Computed values

| Crystal | Space group | Case | Theory | Remark | Result |
|---|---|---|---|---|---|
| θ-Al2O3 | C2/m | Mg–Mg defect pair (MgAl–MgAl), global-minimum configuration found for each charge state | DD-r2SCAN | the pair may not be bound; not checked against measurements | V_rel (q = -1, EF = VBM) 11.5 Å³; ΔV_rel (q = -1, EF = EC) 4.3 Å³ |
| monoclinic HfO2 | P21/c | La–vacancy defect pair (LaHf–VO), global-minimum configuration found for each charge state | DFT (r2SCAN) | not checked against measurements | defect relaxation volume for q = 0 7.8 Å³ |
| 4H-SiC | - | Cl–P defect pair (ClC–PSi), global-minimum configuration found for each charge state | DFT (r2SCAN) | not checked against measurements | V_rel (q = +1, EF = VBM) 11.6 Å³; ΔV_rel (q = +1, EF = EC) 12.0 Å³; biaxial strain coefficient of the formation energy ((001) plane, tensile strain positive) in charge state +1, Fermi energy at the valence-band maximum -266 meV/%; dE_f/dε for uniaxial stress ∥ [100] (ε > 0 in tension, q = +1, EF = E_VBM, min. over orientations) -114 meV/%; maximum strain derivative of the defect formation energy over orientations, uniaxial tension along [100], charge state +1, Fermi level at the VBM -91 meV/% |
| c-BAs | - | substitutional Cr impurity at the B site (CrB), global-minimum configuration found for each charge state | DD-r2SCAN | not checked against measurements | V_rel (q = +1, EF = VBM) 15.8 Å³; ΔV_rel (q = +1, EF = EC) 14.8 Å³; biaxial strain coefficient of the formation energy ((001) plane, tensile strain positive) in charge state +1, Fermi energy at the valence-band maximum -221 meV/%; strain derivative of the defect formation energy under uniaxial tension along [110], charge state +1, Fermi level at the VBM -108 meV/% |
| ZnTe | F-43m | vacancy of Zn next to a vacancy of Zn, in its lowest form at each charge | DD-r2SCAN | the pair may not be bound; not checked against measurements | V_rel (q = -3, EF = VBM) -27.6 Å³; ΔV_rel (q = -3, EF = EC) -78.3 Å³; lowest (most negative or least positive) strain derivative of the formation energy among defect orientations, (001) biaxial tension, charge state -3, Fermi level at the valence band maximum 71 meV/%; (dE_f/dε_∥)_max over orientations, (001) biaxial strain, tension positive, q = -3, EF = E_VBM 98 meV/%; dE_f/dε for uniaxial stress ∥ [110] (ε > 0 in tension, q = -3, EF = E_VBM, min. over orientations) 26 meV/%; maximum strain derivative of the defect formation energy over orientations, uniaxial tension along [110], charge state -3, Fermi level at the VBM 71 meV/% |
| wurtzite AlN | - | C–Sc defect pair (CN–ScAl), global-minimum configuration found for each charge state | DFT (r2SCAN) | the pair may not be bound; not checked against measurements | V_rel (q = -1, EF = VBM) 10.8 Å³; ΔV_rel (q = -1, EF = EC) 4.1 Å³; biaxial strain coefficient of the formation energy ((001) plane, tensile strain positive) in charge state -1, Fermi energy at the valence-band maximum -411 meV/%; strain derivative of the defect formation energy under uniaxial tension along [100], charge state -1, Fermi level at the VBM -147 meV/% |
| rutile SnO2 | P42/mnm | Pt interstitial (Pt_{i}), at the global minimum of its migration energy profile | DFT-PBEsol | not checked against measurements | V_rel (q = +2, EF = VBM) 15.1 Å³; ΔV_rel (q = +2, EF = EC) 32.3 Å³ |
| cubic Y2O3 | - | Al–N defect pair (AlY–NO), global-minimum configuration found for each charge state | hybrid DFT (HSE06) | not checked against measurements | defect relaxation volume for q = 0 -10.0 Å³ |
| wurtzite GaN | - | Ca–F defect pair (CaGa–FN), global-minimum configuration found for each charge state | DD-r2SCAN | not checked against measurements | V_rel (q = +1, EF = VBM) 13.4 Å³; ΔV_rel (q = +1, EF = EC) 19.4 Å³; biaxial strain coefficient of the formation energy ((001) plane, tensile strain positive) in charge state +1, Fermi energy at the valence-band maximum -340 meV/%; dE_f/dε for uniaxial stress ∥ [100] (ε > 0 in tension, q = +1, EF = E_VBM, min. over orientations) -119 meV/%; maximum strain derivative of the defect formation energy over orientations, uniaxial tension along [100], charge state +1, Fermi level at the VBM -105 meV/% |
| ZrSiO4 | I41/amd | F–vacancy defect pair (FO–VZr), global-minimum configuration found for each charge state | hybrid DFT (HSE06) | not checked against measurements | V_rel (q = -1, EF = VBM) 5.7 Å³; ΔV_rel (q = -1, EF = EC) 1.2 Å³; biaxial strain coefficient of the formation energy ((001) plane, tensile strain positive) in charge state -1, Fermi energy at the valence-band maximum -43 meV/%; dE_f/dε for uniaxial stress ∥ [100] (ε > 0 in tension, q = -1, EF = E_VBM, min. over orientations) -82 meV/%; maximum strain derivative of the defect formation energy over orientations, uniaxial tension along [100], charge state -1, Fermi level at the VBM 42 meV/% |
| quartz (SiO2) | P3221 | As–C defect pair (AsSi–CO), global-minimum configuration found for each charge state | hybrid DFT (HSE06) | not checked against measurements | V_rel (q = -1, EF = VBM) 32.1 Å³; ΔV_rel (q = -1, EF = EC) 15.3 Å³; biaxial strain coefficient of the formation energy ((001) plane, tensile strain positive) in charge state -1, Fermi energy at the valence-band maximum -182 meV/%; dE_f/dε for uniaxial stress ∥ [100] (ε > 0 in tension, q = -1, EF = E_VBM, min. over orientations) -127 meV/%; maximum strain derivative of the defect formation energy over orientations, uniaxial tension along [100], charge state -1, Fermi level at the VBM -14 meV/% |
| alpha-quartz GeO2 | P3121 | Al–N defect pair (AlGe–NO), global-minimum configuration found for each charge state | hybrid DFT (HSE06) | the pair may not be bound; not checked against measurements | V_rel (q = -1, EF = VBM) 6.5 Å³; ΔV_rel (q = -1, EF = EC) -2.5 Å³ |
| diamond cubic Si | Fd-3m | Au–Li defect pair (Au_{Si}–Li_{i}), global-minimum configuration found for each charge state | hybrid DFT (HSE06) | - | V_rel (q = -1, EF = VBM) 8.6 Å³; ΔV_rel (q = -1, EF = EC) 11.5 Å³; lowest (most negative or least positive) strain derivative of the formation energy among defect orientations, (001) biaxial tension, charge state -1, Fermi level at the valence band maximum -77 meV/%; (dE_f/dε_∥)_max over orientations, (001) biaxial strain, tension positive, q = -1, EF = E_VBM -61 meV/%; dE_f/dε for uniaxial stress ∥ [110] (ε > 0 in tension, q = -1, EF = E_VBM, min. over orientations) -62 meV/%; maximum strain derivative of the defect formation energy over orientations, uniaxial tension along [110], charge state -1, Fermi level at the VBM 5 meV/% |
| cubic InP | F-43m | substitutional Sb impurity at the In site (SbIn), global-minimum configuration found for each charge state | hybrid DFT (HSE06) | - | V_rel (q = +2, EF = VBM) 5.8 Å³; ΔV_rel (q = +2, EF = EC) 34.2 Å³; biaxial strain coefficient of the formation energy ((001) plane, tensile strain positive) in charge state +2, Fermi energy at the valence-band maximum -23 meV/%; strain derivative of the defect formation energy under uniaxial tension along [110], charge state +2, Fermi level at the VBM -12 meV/% |
| rock-salt TaC | - | substitutional Re impurity at the Ta site (ReTa) | RPBE | not checked against measurements | relaxation volume -2.0 Å³; formation energy sensitivity to equibiaxial tensile strain in the (001) plane, ∂E_form/∂ε 65 meV/%; strain derivative of the defect formation energy under uniaxial tension along [100] 28 meV/% |
| BN | F-43m | Be on B's site next to C on B's site, in its lowest form at each charge | hybrid DFT (HSE06) | the pair may not be bound; not checked against measurements | V_rel (q = -2, EF = VBM) 6.5 Å³; ΔV_rel (q = -2, EF = EC) 5.5 Å³; lowest (most negative or least positive) strain derivative of the formation energy among defect orientations, (001) biaxial tension, charge state -2, Fermi level at the valence band maximum -297 meV/%; (dE_f/dε_∥)_max over orientations, (001) biaxial strain, tension positive, q = -2, EF = E_VBM -197 meV/%; dE_f/dε for uniaxial stress ∥ [110] (ε > 0 in tension, q = -2, EF = E_VBM, min. over orientations) -198 meV/%; maximum strain derivative of the defect formation energy over orientations, uniaxial tension along [110], charge state -2, Fermi level at the VBM -22 meV/% |